First-principles data

compound	space group	case	functional	remark	result
amorphous SiO2 surface bearing 4.1 OH groups per nm²	-	reaction O-H* + HfCp2Cl2 → O-Hf(C5H5)2Cl* + HCl (HfCp2Cl2 = dichlorobis(cyclopentadienyl)hafnium) at a full inhibitor layer of bis(dimethylamino)dimethylsilane (bound by SiMe2(NMe2)2 + H* → SiC4H12N* + C2H7N; 2.1 per nm²), simulation cell cross-section 1.45 nm²	optB88-vdW//r²SCAN+rVV10	not checked against measurements; one patch of a glass that a learned potential made; the slab has a lower form	ΔE_rxn (separated reactants → adsorbed products) 0.66 eV; ΔE, separated reactants → separated products 0.89 eV
bare W(110)	-	C atom (in C6H5CoO; bonded to O and Co, and to 3 W of the surface) of the adsorbed product of the step CoCp(CO)2 → Co(C5H5)(CO)* + CO*, coverage 0.88 per nm²	r²SCAN ΔSCF on r²SCAN+rVV10 geometries	not checked against measurements; the product may have lower forms	C 1s core-level shift relative to C bonded to O and Co in gas-phase CoCp(CO)2, after adding the work function of the adsorbate-free surface -3.47 eV; initial-state part of the C 1s shift (relative to C bonded to O and Co in gaseous CoCp(CO)2, after adding the adsorbate-free surface's work function) 0.11 eV; final-state (screening) part of the C 1s shift (relative to C bonded to O and Co in gaseous CoCp(CO)2, after adding the adsorbate-free surface's work function) -3.58 eV
monoclinic HfO2	-	Fe interstitial, defect charge +1, electron spin 3/2, point symmetry close to Ci	DD-PBE0 on HSE06 geometries	-	combined contribution of all iron atoms to the net spin magnetisation 2.92 electrons; combined contribution of all hafnium atoms to the net spin magnetisation -0.11 electrons; combined contribution of all oxygen atoms to the net spin magnetisation 0.19 electrons
gas-phase oxidative addition Pt(acac)2 + NH3 → PtH(acac)2(NH2)	-	acac: acetylacetonate	transition-state theory with Eckart tunneling on PBE0-D3(BJ)//ωB97X-D3(BJ)	the same calculation in ωB97M-V missed its lab check on rates; may be far slower at low pressure	decadic logarithm of the reaction rate constant in cm³ per molecule per second at 100 °C in the high-pressure limit -35.6; decadic logarithm of the reaction rate constant in cm³ per molecule per second at 200 °C in the high-pressure limit -30.8; decadic logarithm of the reaction rate constant in cm³ per molecule per second at 300 °C in the high-pressure limit -27.6; decadic logarithm of the reaction rate constant in cm³ per molecule per second at 400 °C in the high-pressure limit -25.3
CH2CHCHCH2 on the mixed nitrogen/titanium-terminated TiN (100) surface	-	-	detailed balance with unit sticking on r²SCAN+rVV10//rev-vdW-DF2	the same calculation in rev-vdW-DF2 missed its lab check on binding energies	log10 of the rate constant for desorption in s⁻¹ at 200 °C 1.7; log10 of the rate constant for desorption in s⁻¹ at 300 °C 4.5; log10 of the rate constant for desorption in s⁻¹ at 400 °C 6.4
shorted SrRuO3(001)/BaTiO3(001)/SrRuO3(001) MFM stack (tetragonal P4mm ferroelectric, SrO electrode termination)	-	17 cation planes thick, ending in TiO2, cubic perovskite SrRuO3 strained to fit the film, abrupt single-domain model, with Hf in place of all the outermost cations at its top interface, polarized away from the top interface	RPBE on r²SCAN+rVV10 geometries	not checked against measurements; a band edge may be pinned at the Fermi level	out-of-plane electric field in the film (negative when opposite to the polarization) -1.9 MV/cm
(OH)_Se substitutional defect in an isolated InSe monolayer	-	-	r²SCAN+rVV10	-	most stable charge state for EF at midgap 1 e
clean Mo(110)	-	surface Mo atom (bonded to 10 Mo, and to Hf of the adsorbate; level with the adsorbate-free surface's top heavy atom) beside the adsorbed product of the step HfCl4 → HfCl3* + Cl*, adsorbate coverage of 0.89 per nm²	r²SCAN on r²SCAN+rVV10 geometries	the product may have lower forms	Bader effective charge of molybdenum in the ground state -0.26 e; net Bader charge of the core-ionized molybdenum atom, core-hole charge included -0.73 e
organosilicate glass (SiCOH) with two methyl groups to three Si (modelled as Si27C18O45H54)	-	reaction Si-O + HCl → Si-Cl + H-O of one molecule with one Si-O bond, mean over 3 typical bonds	rev-vdW-DF2 on r²SCAN+rVV10 geometries	barely checked against measurements; the glass is a bond-switching model; probably about 0.2 eV too low, to judge by coupled cluster on molecules	ETS (vs. free gas + empty glass) 1.23 eV; ETS − E(lowest state of the molecule beside the bond) 1.59 eV
reaction Sc(cyclo[CCHCHCHCH])* → Sc* + cyclo[CCHCHCHCH]* on Al/Sc-terminated Al3Sc(111) precovered with 10.3 N per nm²	-	cell cross-section 1.16 nm^2	RPBE//rev-vdW-DF2	this method puts whole depositions too far uphill; the surface itself rearranges; the layer rearranges into a higher form than its reference, and a lower one may exist; may include a further rebuilding of the surface	ΔE of reaction with adsorbates at infinite separation 0.50 eV
an O vacancy with added H near the interface of amorphous Al2O3 on amorphous In3GaZn2O8	-	0.4 Å into the amorphous Al2O3 from interface 1	DFT-r2SCAN	one site in one model; shallow levels aren't counted; the passivant doesn't stay bonded at the defect; includes a wider rearrangement of the stack; its depth differs with its charge	q for E_VBM ≤ EF ≤ E_CBM in a-In3GaZn2O8 3 e
rhombohedral-stacked bilayer BN (Ab Bc from bottom to top)	-	under +2% biaxial strain, stacking listed bottom to top, anions in uppercase	optB86b-vdW	not checked against measurements	valence-band maximum (VBM) vs. vacuum above the slab -5.927 eV; conduction band edge with respect to the vacuum level above the slab -1.588 eV
otherwise H-covered Si(110)	-	reaction SnH3* → SnH* + H2(g) (elimination from an adsorbed fragment; the group's H leaves with one of its own H atoms) at two bonded surface atoms (Si-SnH3 and Si-H), 1.25 nm² cell	transition-state theory on HSE06-D3(BJ)//r²SCAN+rVV10	not checked against measurements; a higher saddle may lie on the way; the surface rearranged as it relaxed	log10(k/s⁻¹) at 400 °C 3.2; log10(k/s⁻¹) at 600 °C 5.6; log10(k/s⁻¹) at 800 °C 7.0; log10(k/s⁻¹) at 1000 °C 8.1
hydroxylated alpha-Al2O3 (0001) carrying 15.3 × 10¹⁴ bridging OH/cm²	-	band of the bend of OH bonded to two Al (mixed with the bend of OH bonded to two Al and Hf; the 2nd highest in wavenumber of 4 such; 2 modes per cell) at the reacting site after the step O-H* + O-HfCl3* → (O)2HfCl2* + HCl (earlier: HfCl4 binds at O-H and loses Cl as HCl), supercell cross-section 1.4 nm²	r²SCAN+rVV10	such values missed their lab check in r2SCAN+rVV10; the product may have lower forms	minimum harmonic wavenumber among the band's modes 928 cm-1; ω_harm (highest mode of the band) 943 cm-1
dissociative electron attachment to gas-phase AlFI2 yielding AlFI⁻ + I	-	-	B2GP-PLYP-D3(BJ)//ωB97X-D3(BJ)	not checked against measurements	thermodynamic energy threshold E_thr at 0 K 1.07 eV
dissociation of adsorbed Al(CH3)3Br into adsorbed Al(CH3)2Br and CH3 on the Al-terminated Al3Ti(110) surface	-	-	optB88-vdW//rev-vdW-DF2	this method puts whole depositions too far uphill; an adsorbate has partly split	ΔE of reaction with adsorbates at infinite separation -0.24 eV
bare Ru(0001)	-	full inhibitor layer of thiophene (bound by thiophene → C4H4S*), 1.57 nm² cell, 2.5 molecules per nm²	r²SCAN+rVV10	a denser layer of further products may form	largest gap diameter with the least tightly bound molecule missing 3.6 angstrom; fraction of surface area covered by the molecules' vdW spheres 0.80; D_max of the openings in the layer 3.0 angstrom; mean top-atom height of the adsorbed molecules above the surface 2.9 angstrom
amorphous oxide with a metal composition of In:Ga:Zn = 2:3:1	-	O atom (neighbours Ga at 1.88 Å (which has 4 O), Zn at 1.94 Å (4 O), In at 2.33 Å (5 O); 1.53 Å from the defect) at an O vacancy (charge +2; the missing O was bonded to 2 In, 1 Ga and 1 Zn; nearest metals Ga at 1.7 Å, Zn at 2.1 Å, In at 2.4 Å, In at 2.5 Å and In at 3.5 Å)	DFT-r2SCAN	such values missed their lab check; a learned potential made the glass; includes a lasting rearrangement of the glass	¹⁷O quadrupole coupling constant (C_Q) 3.91 MHz; asymmetry parameter η of the electric field gradient tensor 0.78
wurtzite ZnO	P6_3mc	N-on-O substitution neighboring a Zn interstitial, charge +2, spin 1/2, about C1 symmetry, nucleus: Zn with 3 O at 1.91 to 2.00 Å and 1 N at 2.20 Å, 2.2 Å from the atom with the most spin	DFT-HSE06	-	eQV_zz/h (⁶⁷Zn) 32.2 MHz; ηQ 0.45; spin density integrated over the atom's Voronoi cell 0.029 electrons; PAW-sphere s spin population of the atom -0.004 electrons; p-projected spin magnetization within the atom's PAW sphere 0.009 electrons; integrated d spin density inside the atomic PAW sphere 0.022 electrons
Ga1 In1 O4 Zn1	P2/m	Tc-on-Ga substitution, no cation disorder, net spin moment per supercell 1 μB in charge state +3 and 2 μB in charge state +2	DFT-r2SCAN	one charge would lose its carrier to a band; such energies were too low in their lab check	vertical emission energy for radiative electron capture at charge state +3 1.25 eV; Franck-Condon photoionization energy for hole release from charge +3 0.54 eV
P-for-Si substitution at the (211) twin boundary in C11b WSi2	-	substitutional at a Si site 3.4 Å from the GB plane, one solute per 0.85 nm²	DFT-r2SCAN	not checked against measurements	segregation energy E_seg (zero: solute substituting in bulk WSi2, negative: bound) -0.16 eV
N1 Ta2	P-3m1	random vacancies on the Ta sublattice, 3.0 defects per 100 lattice sites, i.e. 5% of the Ta sublattice, static lattice, directionally averaged	PBEsol + Kubo-Greenwood	not checked against measurements	residual electrical resistivity 59.8 uOhm cm; ratio of residual resistivity ρ0 to defect content 20 μΩ cm per % of sites
the gas-phase reaction AsCl2 → AsCl + Cl	-	-	PBE0-D3(BJ)	-	As-Cl internuclear distance to the outgoing ligand in the undissociated reactant 2.158 angstrom; total Wiberg-Mayer bond order to the leaving ligand 1.02; k_rel (relaxed force constant) of the bond undergoing dissociation 240 N/m; Bader fragment charge of the leaving ligand before dissociation -0.47 e; vertical electronic dissociation energy (unrelaxed fragments) 318 kJ/mol
Hf-N cleavage by F⁻(aq) in Hf(OH)3-NH2 (oxidized Hf nitride surface, cluster model)	-	3 additional explicit H₂O, etchant at 1 mol L⁻¹, path starting with binding of the new group at the metal center	ωB97M-V/C-PCM//B3LYP-D4	this method missed its lab check; includes the metal's uptake of water; the metal may hold too few waters	complexation free energy at 25 °C (reactant complex minus separated reactants) -148.9 kJ/mol; ΔG‡(TS1) vs. separated reactants (Hf–F formation, 25 °C) -116.2 kJ/mol; ΔG of the intermediate vs. separated reactants (bond intact, new ligand other than H2O on the metal, 25 °C) -190.4 kJ/mol; ΔG‡(TS2) with respect to the separated reactants for Hf–N bond scission at 25 °C -137.2 kJ/mol; G(product complex) − G(separated reactants) at 25 °C -167.1 kJ/mol
amorphous WO3 with an OH density of 4.1 nm⁻², as a model of native W oxide	-	full inhibitor layer of trimethoxy(propyl)silane (bound by Si(nPr)(OMe)3 + H* → SiC5H13O2* + CH4O), 1.46 nm² surface unit cell, packing density 2.0 molecules/nm²	rev-vdW-DF2//r²SCAN+rVV10	r2SCAN+rVV10 missed its lab check on layers' densities and losses; one patch of a glass that a learned potential made	reaction energy per molecule, averaged over the layer -0.65 eV; re-adsorption reaction energy of the least strongly bound molecule -0.56 eV
Pca2₁ Hf0.5Zr0.5O2 with 6.25% Ca on cation sites, compensated by vacancies on 3.12% of O sites	-	(111) film, εxx = εyy = +2%, single SQS cell (Hf15Zr15Ca2O62)	HSE06 on r²SCAN+rVV10 geometries	not checked against measurements	calculated electronic band gap (counting any defect levels) 5.14 eV
2H-WS2	P6_3/mmc	Mo-on-W substitution, Δμi = 0 for all elements, relative to the elemental phases	rev-vdW-DF2 with HSE06 band edges	not checked against measurements	formation energy (EF = Eg/2) -0.23 eV; stable charge state q at midgap EF 0.00 e
single Mo adatom on clean TiC(100)	-	no reaction with the surface	DFT-PBEsol	the same calculation in r2SCAN+rVV10 missed its lab check	energy gain on adsorption of an isolated atom, E(slab) + E(free atom) − E(adatom/slab) 4.44 eV
rutile SnO2	-	Al-on-Sn substitution, spin-1/2 center with charge 0 and roughly C_2v symmetry	r²SCAN on HSE06 geometries	-	combined contribution of all aluminum atoms to the net spin magnetisation -0.01 electrons; combined contribution of all oxygen atoms to the net spin magnetisation 1.03 electrons; combined contribution of all tin atoms to the net spin magnetisation -0.02 electrons
zincblende GeSi	-	Sb-on-Ge substitution, ordered approximant, net defect charge +1 e, 1×10²⁶ defects/m³, e-ph scattering omitted	r²SCAN + T-matrix and Boltzmann transport	this method missed its lab check on dopants that give free carriers; the real, disordered material conducts heat much less well	reduction in lattice thermal conductivity at 300 K 41 %; increase in inverse thermal conductivity at 300 K 5.5 m K/kW
NiAl	Pm-3m	interstitial Cl, under 1 bar each of HCl and H2, if no compound forms	DFT-r2SCAN	not checked against measurements; the small cell strains the interstitial, raising its energy	log₁₀ solubility of Cl (Cl/host atomic ratio) at 100 °C -95.7; log₁₀ solubility of Cl (Cl/host atomic ratio) at 400 °C -55.1; log₁₀ solubility of Cl (Cl/host atomic ratio) at 800 °C -36.2
amorphous Si3N4 surface with 4.3 NH2 nm⁻² and 4.3 NH nm⁻²	-	reaction N-H* + ZrCp(NMe2)3 → N-Zr(C5H5)(NMe2)2* + HNMe2 (ZrCp(NMe2)3 = (cyclopentadienyl)tris(dimethylamido)zirconium), 1.16 nm² slab cell, gas phase at 10 Pa	transition-state theory on optB88-vdW//r²SCAN+rVV10	r2SCAN+rVV10 missed its lab check on sticking probabilities; its edge-sharing tetrahedra may be unusually reactive; one patch of a glass that a learned potential made; the slab has a lower form	Arrhenius activation energy of the reaction from the adsorbed state at 250 °C 0.47 eV; decadic logarithm of the rate coefficient in s⁻¹ for reaction out of the adsorbed state at 250 °C 6.3; log10 of the rate constant of the reverse reaction in s⁻¹ at 250 °C 10.1; log10 of the reaction probability per surface collision at 250 °C -1.3